First-principles data

| Formula | Symmetry | Case | Functional | Enthalpy of formation [eV per atom] | observed |
|---|---|---|---|---|---|
| ZnV2O6 (zinc metavanadate) | P-1 | - | r²SCAN+U | -2.20 | - |
| Zr4Co2N | Fd-3m | - | r²SCAN | -0.72 | - |
| Ga8ZrGe3Br32 | C2/m | - | rev-vdW-DF2 | -0.77 | - |
| Tl2Mn3F8 | C2/m | - | r²SCAN+U | -2.61 | - |
| VW4Mo4 | Fmmm | - | r²SCAN | -0.05 | - |
| Sr16Sc31SbO64 | Cm | - | r²SCAN | -3.55 | - |
| In4SnSe8 | R3m | - | r²SCAN+rVV10 | -0.61 | - |
| Y16Bi15VO48 | P1 | - | r²SCAN | -2.56 | - |
| Sc6Zr2O | C2/m | - | r²SCAN | -0.66 | - |
| Ni2N | P4/mmm | - | r²SCAN | 0.09 | - |
| Zr2Co2Pb | Cmmm | - | r²SCAN | -0.26 | - |
| Sc8SnSi7O28 | P1 | treated as non-magnetic | r²SCAN0 | -3.42 | - |
| DyS2 | P4/nmm | - | r²SCAN | -1.93 | - |
| Lu2Te5O13 | P-1 | - | r²SCAN+D4 | -1.88 | - |
| NiIrGe2 | Pmc21 | - | r²SCAN | -0.31 | - |
| CePdBi | F-43m | - | r²SCAN+rVV10 | -1.00 | - |
| Cu2ZnSnTe2Se2 | P1 | - | r²SCAN | -0.36 | - |
| Ba8AuTa7O16N8 | P4mm | - | r²SCAN | -2.34 | - |
| delafossite copper(I) ferrite | R-3m | - | r²SCAN | -1.22 | formation enthalpy = -512.9 kJ/mol (298 K) |
| bct triiron boride | - | - | r²SCAN | -0.14 | - |
| Ca3Pd2Sn2 | Pbcm | - | r²SCAN | -0.85 | - |
| Cs3Mo15Te17 | P63/m | - | r²SCAN | -0.50 | - |
| Sr3Ac2Sn4 | Pnma | treated as non-magnetic | r²SCAN+rVV10 | -0.88 | - |
| Th3RuTe2 | C2/m | - | r²SCAN | -1.11 | - |